DFT results

Compound & Symmetry & Case & Theory & Remark & Oxygen-17 hyperfine interaction tensor eigenvalue closest to zero [MHz] & Oxygen-17 hyperfine interaction tensor eigenvalue with the middle absolute value [MHz] & ¹⁷O HFC principal value A_ii (greatest in magnitude) [MHz] & Core spin-polarisation contribution to A_iso(¹⁷O) [MHz] \\
\hline
cubic Y₂O₃ & - & substitutional hafnium impurity at the yttrium site, charge 0, spin 1/2, on the Y site with 6 O at a mean 2.28 Å, about C1 symmetry, nucleus: O with 4 Y at 2.22 to 2.29 Å, 2.24 Å from the atom with the most spin & DFT-HSE06 & - & -11.6 & -12.0 & -22.5 & 2.22 \\
ferroelectric orthorhombic HfO₂ & - & defect pair of a substitutional strontium impurity at the hafnium site and a substitutional yttrium impurity at the hafnium site, charge 0, spin 1/2, about C1 symmetry, nucleus: O with 3 Hf at 2.06 to 2.22 Å and 1 O at 2.33 Å, 2.33 Å from the atom with the most spin & DFT-HSE06 & a lower, rearranged state exists; the electron may be partly the host's own & -3.82 & -4.51 & -118 & 32.3 \\
sapphire (Al₂O₃) & - & defect pair of a substitutional yttrium impurity at the aluminum site and a substitutional zinc impurity at the aluminum site, charge +1, spin 1, about C1 symmetry, nucleus: O with 4 Al at 1.88 to 2.04 Å, 2.45 Å from the atom with the most spin & DFT-HSE06 & - & 1.75 & 1.85 & -36.8 & 10.7 \\
ordered Hf₀.₅Zr₀.₅O₂ & Pc & defect pair of a substitutional tantalum impurity at the hafnium site and the oxygen self-interstitial, polar orthorhombic phase, Hf and Zr in alternate (001) planes, charge -2, spin 1/2, about C1 symmetry, nucleus: O with 1 Ta at 2.03 Å, 1 Hf at 2.12 Å and 1 Zr at 2.18 Å, 2.03 Å from the atom with the most spin & DFT-HSE06 & - & 5.18 & 5.46 & -9.38 & 2.76 \\
HfSiO₄ & I4₁/amd & defect pair of a substitutional boron impurity at the silicon site and a substitutional fluorine impurity at the oxygen site, charge -1, spin 1/2, about Cs symmetry, nucleus: O with 1 B at 1.44 Å and 2 Hf at 2.13 to 2.24 Å, 1.44 Å from the atom with the most spin & DFT-HSE06 & this charge is never the stable one & -38.6 & -39.0 & -56.0 & 2.98 \\
MgO & Fm3̄m & substitutional scandium impurity at the magnesium site, charge 0, spin 1/2, about D4h symmetry, nucleus: O with 6 Mg at 2.10 to 2.11 Å, 3.64 Å from the atom with the most spin, mean of 8 alike & DFT-HSE06 & - & 0.07 & 0.13 & -0.64 & 0.03 \\
m-ZrO₂ & - & defect pair of a substitutional scandium impurity at the zirconium site and a substitutional yttrium impurity at the zirconium site, charge -1, spin 1/2, about C1 symmetry, nucleus: O with 2 Zr at 2.00 to 2.12 Å and 1 Y at 2.17 Å, 2.9 Å from the atom with the most spin & DFT-HSE06 & this charge is never the stable one & -0.82 & -1.08 & -14.0 & 3.53 \\
bixbyite In₂O₃ & - & defect pair of a substitutional nitrogen impurity at the oxygen site and a substitutional zinc impurity at the indium site, charge +1, spin 1/2, on the In site with 6 O at a mean 2.19 Å, about C1 symmetry, nucleus: O with 1 N at 1.37 Å, 1 Zn at 2.15 Å and 1 In at 2.49 Å, 1.37 Å from the atom with the most spin & DFT-HSE06 & - & 13.0 & 16.8 & -118 & 36.4 \\
monoclinic Ga₂O₃ & - & substitutional technetium impurity at the gallium site, charge +2, spin 1, on the Ga site with 6 O at a mean 2.00 Å, about C1 symmetry, nucleus: O with 2 Ga at 1.87 to 2.02 Å and 1 Tc at 1.95 Å, 1.95 Å from the atom with the most spin & DFT-HSE06 & - & -3.87 & 6.19 & -19.5 & 8.06 \\
rutile SnO2 & P42/mnm & N on O's site next to Zn on Sn's site, charge -2, spin 1/2, about C2v symmetry, nucleus: O with 3 Sn at 2.03 to 2.08 Å, 3.23 Å from the atom with the most spin, mean of 2 alike & DFT-HSE06 & - & 2.36 & 2.49 & 3.30 & -0.33 \\
α-quartz SiO2 & P3221 & Re on Si's site, charge 0, spin 1/2, about C2 symmetry, nucleus: O with 2 Si at 1.61 Å, 3.89 Å from the atom with the most spin, mean of 2 alike & DFT-HSE06 & - & -0.12 & -0.18 & -1.00 & 0.12 \\
rutile GeO2 & P42/mnm & N on O's site next to Si on Ge's site, charge 0, spin 1/2, about C2v symmetry, nucleus: O with 3 Ge at 1.89 to 1.90 Å, 2.51 Å from the atom with the most spin & DFT-HSE06 & - & 3.25 & 6.11 & 7.14 & 0.12 \\
rutile TiO₂ & P4₂/mnm & defect pair of a substitutional fluorine impurity at the oxygen site and a substitutional magnesium impurity at the titanium site, charge 0, spin 1/2, about C1 symmetry, nucleus: O with 3 Ti at 1.93 to 2.00 Å, 2.71 Å from the atom with the most spin, mean of 2 alike & DFT-HSE06 & this charge is never the stable one & 0.16 & 0.26 & -11.3 & 3.06 \\
B4 ZnO & - & defect pair of a substitutional lithium impurity at the zinc site and a substitutional lithium impurity at the zinc site, charge -1, spin 1/2, about C1 symmetry, nucleus: O with 2 Zn at 1.98 to 1.99 Å and 1 Li at 2.04 Å, with the most spin & DFT-HSE06 & - & 79.2 & 81.1 & -300 & 109 \\
Si2N2O & Cmc21 & Al on Si's site next to P on Si's site, charge +1, spin 1/2, about C1 symmetry, nucleus: O with 2 Si at 1.61 to 1.64 Å, 2.65 Å from the atom with the most spin & DFT-HSE06 & - & -5.98 & -6.02 & -20.1 & 3.56 \\